r2SCAN+U run on Cu2FeAlO4 (P-3m1, no. 164), calculated at 600 K finished: phonon frequency at which cumulative κ_lat reaches 50% of the total = 83 1/cm, phonon frequency at which cumulative κ_lat reaches 90% of the total = 319 1/cm